DFT results

compound, system, functional, "distance from the Br atom to its nearest neighbour, W (charge 0) [Å]", displacement of the Br atom from the lattice site (charge 0) [Å]
2H-tungsten disulfide, Br-for-S substitution, HSE06, 2.59, 0.33